Computed values

r2SCAN+rVV10 run on polar orthorhombic Hf₀.₅Zr₀.₅O₂ (space group 29) with cation-site Gd at 6.25% and compensating O vacancies on 1.56% of the O sublattice, epitaxially strained to the (111) plane of the polar phase at 0% biaxial strain, in its own lowest-energy orientation, single Hf₁₅Zr₁₅Gd₂O₆₃ SQS (remark: not checked against measurements; 4f levels left out) finished: computed bandgap energy (counting any defect levels) = 3.77 eV
PBEsol run on Dy-doped tetragonal (P42/nmc) ZrO₂ with Dy on 18.8% of cation sites and compensating vacancies on 4.69% of O sites, unstressed, disorder represented by a single Zr₂₆Dy₆O₆₁ quasirandom cell (remark: not checked against measurements; nearer to cubic than to tetragonal; 4f levels left out) finished: computed bandgap energy (counting any defect levels) = 3.77 eV
HSE06 on r2SCAN+rVV10 geometries run on polar orthorhombic HfO₂ (space group 29) with cation-site Ba at 3.12% and compensating O vacancies on 1.56% of the O sublattice, uniform switching with polar-spacer interchange, (111) film, ε_biax = +3%, one quasirandom Hf₃₁BaO₆₃ cell finished: computed bandgap energy (at the transition state) = 5.71 eV
HSE06 run on wurtzite AlN with Zn on 16.7% of the cation sites and Hf on 16.7% of the cation sites, stress-free, one quasi-random Al32Zn8Hf8N48 cell (remark: this method missed its lab check) finished: computed bandgap energy (counting any defect levels) = 3.27 eV
HSE06 on r2SCAN+rVV10 geometries run on t-HfO₂ (space group P42/nmc) with uncompensated vacancies on 1.56% of the O sublattice, sharing the in-plane lattice of the polar phase's (111) film at 0% biaxial strain, in the orientation where its own energy is lowest, Hf₃₂O₆₃ computational cell (remark: not checked against measurements) finished: computed bandgap energy (counting any defect levels) = 2.62 eV
HSE06 on r2SCAN+rVV10 geometries run on polar orthorhombic Hf₀.₅Zr₀.₅O₂ (space group 29) with cation-site Y at 6.25% and compensating O vacancies on 1.56% of the O sublattice, σ = 0, Hf₁₅Zr₁₅Y₂O₆₃ SQS (one configuration), homogeneous P reversal through Pbcm, O anions traversing the metal planes finished: computed bandgap energy (at the transition state) = 4.86 eV
HSE06 on r2SCAN+rVV10 geometries run on antipolar o-ZrO₂ (Pbca) with 12.5% Er cation substitution compensated by 3.12% vacancies on the O sublattice, unstressed, disorder represented by a single Zr₂₈Er₄O₆₂ quasirandom cell (remark: not checked against measurements; 4f levels left out) finished: computed bandgap energy (counting any defect levels) = 5.30 eV
HSE06 on r2SCAN+rVV10 geometries run on layered hexagonal polymorph of GaN (kept unbuckled) containing 2.08% magnesium in its cation sublattice and 2.08% oxygen in its anion sublattice, unstressed, disorder represented by a single Ga₄₇MgN₄₇O quasirandom cell (remark: this method missed its lab check) finished: computed bandgap energy (counting any defect levels) = 2.73 eV
HSE06 on r2SCAN+rVV10 geometries run on 180° polarization domain wall on the (110) plane of orthorhombic ZrO₂ (space group No. 29, Pca2_1), a twin that exchanges a and b, by the operation (b,-a,-c) (remark: not checked against measurements) finished: computed bandgap energy (of a single domain, on the supercell's k-mesh) = 5.56 eV, computed bandgap energy (with the walls, on the supercell's k-mesh) = 5.46 eV, ΔE_VBM relative to a single domain = 0.03 eV, ΔE_CBM (vs. single domain) = -0.08 eV
HSE06 on r2SCAN+rVV10 geometries run on polar orthorhombic Hf₀.₅Zr₀.₅O₂ (space group 29) with cation-site Lu at 6.25% and compensating O vacancies on 1.56% of the O sublattice, (001) growth plane, +2% biaxial strain, disorder represented by a single quasi-random Hf₁₅Zr₁₅Lu₂O₆₃ supercell (remark: not checked against measurements) finished: computed bandgap energy (counting any defect levels) = 4.91 eV
HSE06 on r2SCAN+rVV10 geometries run on polar orthorhombic (Pca2_1) Hf₀.₅Zr₀.₅O₂, Al on 6.25% of cation sites, Ga on 6.25% of cation sites, compensating O vacancies on 3.12% of O sites, unstressed, disorder represented by a single Hf₁₄Zr₁₄Al₂Ga₂O₆₂ quasirandom cell (remark: not checked against measurements; the polar phase is strongly distorted) finished: computed bandgap energy (counting any defect levels) = 5.48 eV
r2SCAN+rVV10 run on 180° domain boundary on (31-40) in wurtzite ZnO, IDB* structure, kink-kink separation 3.5 cells, kink-mediated wall motion using the existing kinks, ε_biax = +3% (⊥ polar axis) (remark: not checked against measurements; small changes of the gap are unreliable) finished: computed bandgap energy (of a single domain, on the supercell's k-mesh) = 1.24 eV, computed bandgap energy (with the walls, on the supercell's k-mesh) = 1.23 eV, ΔE_VBM relative to a single domain = 0.02 eV, ΔE_CBM (vs. single domain) = 0.01 eV